Crystal  Space group  System  Theory  Remark  Result
Zn3Si  Cmmm  on the lattice of Cu3Si  WC  -  N(E) within ~0.2 eV of E_F 0.266 states/eV per atom
IrWO4  Cmmm, No. 65  -  r2SCAN meta-GGA  -  N(E) within ~0.2 eV of E_F 0.230 states/eV per atom
MnB4  Pnnm, No. 58  -  r2SCAN meta-GGA  -  N(E) within ~0.2 eV of E_F 0.106 states/eV per atom; spin polarization near the Fermi level -22.36 %; maximum spin magnetic moment on a single atom 0.692 μB
Al2Pt2LaSc  P-3m1, No. 164  at p = 12 GPa  DFT (PBEsol)  -  N(E) within ~0.2 eV of E_F 0.508 states/eV per atom
cubic Laves phase Cr2Ta  -  uniaxially strained by +2% along [111], zero transverse strain  HSE06 hybrid DFT  -  N(E) within ~0.2 eV of E_F 0.531 states/eV per atom; strain energy 6.551 meV per atom; σ (uniaxial, tension positive) 7.774 GPa
ZrIr2Zn  P4/mmm  +1.5% biaxial strain in the (110) plane  r2SCAN+SOC  -  N(E) within ~0.2 eV of E_F 0.225 states/eV per atom; mean Fermi speed 5.466 10⁵ m/s; strain energy 8.593 meV per atom; average in-plane stress (tensile positive) 5.895 GPa
gray antimony (Sb)  -  ε_biax = -1.5% in the (10-10) plane  r2SCAN meta-GGA  -  N(E) within ~0.2 eV of E_F 0.056 states/eV per atom; strain energy 2.313 meV per atom; average in-plane stress (tensile positive) -0.753 GPa
Co6NbTa  P4/mmm, No. 123  -  DFT (PBEsol)  doubtful: the average over energy may be far from the value at the Fermi level itself, and can even change the other way  N(E) within ~0.2 eV of E_F 0.976 states/eV per atom